Calculated properties

| Compound | Symmetry | System | Theory | Remark | Result |
|---|---|---|---|---|---|
| tetragonal SrMg8Zn4 | I4/mmm, no. 139 | neutral nitrogen interstitial, supercell size: 52 atoms, reference: pure elements | HSE06 | doubtful: it includes the strain energy of another functional's geometry | defect formation energy -1.18 eV |
| perovskite ZnGeO3 | Pnma, no. 62 | copper-for-zinc substitution, sublattice concentration 1/8 | r²SCAN | - | substitutional energy 2.26 eV |
| trigonal AgAl5 | P-3m1, no. 164 | - | r²SCAN | - | mean atomic volume 16.1 Å3/atom |
| Ta5Nb6Pd | Immm | - | r²SCAN | - | a 4.713 Å; lattice parameter b 6.558 Å; lattice constant c 13.77 Å; ρ_calc 12.24 g/cm^3; ⟨dNN⟩ 2.802 Å; minimum distance between any two atoms 2.794 Å |